compound, system, functional, remark, E_seg vs. substitutional solute in bulk Mo (E_seg < 0: segregation favored) [eV]
In-doped Σ9 (221)[1-10] symmetric tilt grain boundary in bcc Mo, "one Mo atom replaced by solute per 0.89 nm² of GB, 2.3 Å from the boundary plane", r2SCAN meta-GGA, this method missed its lab check, -0.64